{"formula": "Zn2SnO4", "sg": "P4122", "case": "Y on Zn's site, on the 4c site with 4 O neighbours at a mean 1.99 Å", "xc": "DD-RSH-CAM", "remark": "a further charge may be stable; this method missed its lab check", "highest stable charge [e]": 1, "lowest stable charge [e]": 0.00}
{"formula": "SF2Br⁻ formation by electron attachment to gas-phase SF3Br with loss of a neutral fluorine atom", "xc": "ωB97M-V//ωB97X-D3(BJ)", "remark": "not checked against measurements", "thermochemical threshold energy at 0 K [eV]": 0.15}
{"formula": "reaction AlH(Me-amd)* → Al(Me-amd)* + H* on Al/Co-terminated CoAl(110)", "case": "Me-amd: N,N'-dimethylacetamidinate", "xc": "r2SCAN+rVV10//rev-vdW-DF2", "remark": "this method puts whole depositions too far uphill; the slab's lower magnetic state isn't used", "reaction energy (each species adsorbed separately) [eV]": -0.04}
{"formula": "a free-standing (001) film of 5 cation layers cut from anatase (I41/amd) TiO2", "case": "bare", "xc": "PBEsol on r2SCAN+rVV10 geometries", "remark": "not checked against measurements", "surface energy (mean of both faces) [J/m2]": 1.10, "magnitude of the difference between its faces' vacuum levels [eV]": 0.00}
{"formula": "electron-induced loss of a singly charged iodine cation from gas-phase InI3 leaving neutral InI2 and 2 free electrons", "xc": "CCSD(T)//ωB97X-D3(BJ)", "remark": "not checked against measurements", "thermochemical threshold energy at 0 K [eV]": 12.78}
{"formula": "CH3OH* dissociation to CH3O* and H* on the Mo(110) surface at a Cp precoverage of 2.3 nm⁻²", "case": "1.75 nm² cell", "xc": "r2SCAN+rVV10//rev-vdW-DF2", "remark": "the same calculation in rev-vdW-DF2 missed its lab check on clean surfaces' barriers; the barrier may be too high, as the path starts above the reactants' lowest state; the clean surface's cell may differ in width", "energy of the transition state less that on the clean surface, both relative to the gas [eV]": 0.28}
{"formula": "rutile GeO2", "xc": "DFT-HSE06", "on-site force constant of O (softest direction) [eV/Å²]": 7.9, "on-site force constant of O (intermediate direction) [eV/Å²]": 22.5, "on-site force constant of O (stiffest direction) [eV/Å²]": 30.4}
{"formula": "half-Heusler ZrNiBi", "case": "r2SCAN structure", "xc": "DFT-PBEsol", "product ρλ of resistivity and mean free path (constant mean free path) [×10⁻¹⁶ Ω m²]": 13.2}
{"formula": "the gas-phase dissociative ionization e⁻ + MoSCl → MoCl + S⁺ + 2 e⁻", "xc": "B2GP-PLYP-D3(BJ)//ωB97X-D3(BJ)", "remark": "not checked against measurements", "thermochemical threshold energy at 0 K [eV]": 14.76}
{"formula": "α-PbO2-type TiO2 with 2 Pb for Ti and 2 O vacancies in 8 formula units", "case": "lowest arrangement found, stress-free, space group P1", "xc": "HSE06 on r2SCAN+rVV10 geometries", "remark": "not checked against measurements; the α-PbO2-type cell is probably only metastable; the α-PbO2-type cell is partly reconstructed; the α-PbO2-type cell's phonons weren't tested", "calculated band gap [eV]": 3.32}
{"formula": "cleavage of hydrogen from surface-bound CH3NCH, with CH2NCH and H both staying adsorbed, on NiSi2(111) terminated by silicon", "xc": "harmonic transition-state theory on rev-vdW-DF2", "remark": "this method missed its lab check on barriers", "log10 of the forward rate constant in s⁻¹ (200 °C)": 2.2, "log10 of the forward rate constant in s⁻¹ (300 °C)": 4.0, "log10 of the forward rate constant in s⁻¹ (400 °C)": 5.2}
{"formula": "pristine GaN(10-10)", "case": "etch step *NH2 + *NH → *N + NH3(g) (NH3 forming from NH2 and a neighbouring NH; once the site has reacted with 3 HCl), 0.99 nm² cell", "xc": "HSE06-D3(BJ)//r2SCAN+rVV10", "remark": "not checked against measurements; the initial surface may have a lower form", "reaction energy (to the separated products) [eV]": 4.23, "reaction energy (to the adsorbed products, before desorption) [eV]": 2.71}
{"formula": "gas-phase reaction [Ag(OH)]2 → 2 Ag(OH)", "xc": "a collision-limit estimate on ωB97M(2)//PBE0-D3(BJ)", "remark": "not checked against measurements", "log10 of an upper bound on the high-pressure rate constant in s⁻¹ (200 °C)": -2.1, "log10 of an upper bound on the high-pressure rate constant in s⁻¹ (300 °C)": 1.3, "log10 of an upper bound on the high-pressure rate constant in s⁻¹ (400 °C)": 3.6}
{"formula": "InGaZnO4", "sg": "P2/m", "case": "N on O's site next to a vacancy of O, with its cations ordered, in its lowest form at each charge", "xc": "DFT-HSE06", "remark": "not checked against measurements", "relaxation volume (charge -1, Fermi level at the valence band top) [Å³]": -3.6, "relaxation volume (charge -1, Fermi level at the conduction band bottom) [Å³]": -7.3, "slope of the formation energy with tensile biaxial strain in the (001) plane (charge -1, Fermi level at the valence band top) [meV/%]": 37, "slope of the formation energy with tensile strain under uniaxial stress along [100] (charge -1, Fermi level at the valence band top) [meV/%]": 25}
{"formula": "the gas-phase dissociative electron attachment e⁻ + NCl2 → NCl⁻ + Cl", "xc": "CCSD(T)//ωB97X-D3(BJ)", "remark": "not checked against measurements", "thermochemical threshold energy at 0 K [eV]": 1.22}
{"formula": "the aqueous conversion of [MoO2(HPO4)(H2PO4)(OH)(H2O)]²⁻ (distorted octahedral, singlet, ligand bound by 2 phosphoryl O, protonated at phosphoryl O ×3) to [MoO2(HPO4)(H2PO4)(OH)]²⁻ (square pyramidal, singlet, ligand bound by 2 phosphoryl O, protonated at phosphoryl O ×3)", "case": "balanced by liquid water; ligand, in any protonation state: phosphate", "xc": "ωB97M-V/SMD//B3LYP-D4 with no outer waters", "remark": "not checked against measurements", "standard Gibbs energy change at 25 °C [kJ/mol]": 0.9}
{"formula": "gas-phase reaction CH3NC(CH3)NCH2 → CH3NCCH2 + CH2NH", "xc": "ωB97M-V//PBE0-D3(BJ)", "remark": "this method missed its lab check on main-group barriers", "activation enthalpy at 298 K (one step) [kJ/mol]": 311.4}
{"formula": "LuRu", "sg": "Pm-3m, No. 221", "case": "(111) top surface, current along [10-1], single crystal with fully diffuse surfaces", "xc": "r2SCAN + a Boltzmann size-effect model", "remark": "not checked against measurements; its bulk resistivity comes from a calculation that missed its lab check", "square-wire resistivity at 295 K (5 nm wide) [μΩ cm]": 22.4, "square-wire resistivity at 295 K (10 nm wide) [μΩ cm]": 14.7, "square-wire resistivity at 295 K (20 nm wide) [μΩ cm]": 10.8}
{"formula": "amorphous In2O3", "case": "O atom (bonded to 3 In; 3.55 Å from the defect) at interstitial H (charge +1; as a hydroxyl; nearest metals In at 2.6 Å, In at 2.7 Å, In at 2.8 Å, In at 2.9 Å and In at 3.1 Å)", "xc": "DFT-r2SCAN", "remark": "not checked against measurements; a learned potential made the glass; without the cell's charged background, about 0.2 eV higher per unit of positive charge; with the core hole its sign may differ", "initial-state O 1s binding-energy shift (relative to its element's mean in the defect-free film) [eV]": 0.33, "initial-state O 1s binding-energy shift (relative to the same atom without the defect) [eV]": 0.10}
{"formula": "clean TiN(100) surface", "case": "tetrakis(dimethylamido)molybdenum adsorbed on a full inhibitor layer of acetylacetone (enol) (bound by Hacac → C5H7O2* + ½ H2; 3.4 per nm²), less one molecule per cell,, 1.78 nm² cell, gas at 10 Pa", "xc": "transition-state theory on optB88-vdW//r2SCAN+rVV10", "remark": "not checked against measurements; with estimated vibrations", "log10 of the equilibrium fractional coverage by the intact molecule, ignoring reactions (250 °C)": -7.6}
{"formula": "gaseous W(OH)", "case": "name: hydroxotungsten", "xc": "ωB97M-V//ωB97X-D3(BJ)", "remark": "not checked against measurements", "anion vertical detachment energy [eV]": 1.21}
{"formula": "decomposition of CH3CHCHC* into CH3CCHC* and H* over Ni/Si-terminated NiSi(010) (lattice constants ordered b < a < c)", "xc": "rev-vdW-DF2", "C-H distance in the transition state (breaking bond) [Å]": 1.74, "magnitude of the transition state's imaginary frequency (rigid slab) [cm-1]": 772, "net Bader charge on the adsorbate in the transition state [e]": -2.12, "zero-point correction to the forward barrier [eV]": -0.16}
{"formula": "CCHCHCCCHO* → CCHCHCCCO* + H* on Ir(211)", "xc": "optB88-vdW//rev-vdW-DF2", "remark": "the same calculation in rev-vdW-DF2 missed its lab check", "activation barrier from the adsorbed reactant [eV]": 0.81}
{"formula": "reaction IrCl(OH)(g) + e⁻ → IrCl⁺(g) + OH(g) + 2e⁻", "xc": "PBE0-D3(BJ)//ωB97X-D3(BJ)", "remark": "not checked against measurements", "thermochemical threshold energy at 0 K [eV]": 12.77}